Computed values

We ran SevenNet-0 (machine-learned potential) on monoclinic Nb2Se3 (P21/m, monoclinic) (-0.5% biaxial strain in the (001) plane) and found that its strain energy is 0.360 meV atom⁻¹ and its half-trace of the in-plane stress tensor (compression negative) is -0.573 GPa. We ran DFT (r2SCAN) on tetragonal Pb2SnTi3O9 (P4/mmm, tetragonal) (at 8 GPa) and found that its calculated direct band gap is 1.560 eV.